Simulation summary

MgPbSSe (P-6m2, hexagonal), neutral antisite S on the Se sublattice (S_{Se}), 32-atom supercell, referenced to the pure elements by PET-OMat-S (machine-learned potential) (remark: doubtful: it includes the strain energy of another functional's geometry) → defect formation enthalpy ΔHf -0.21 eV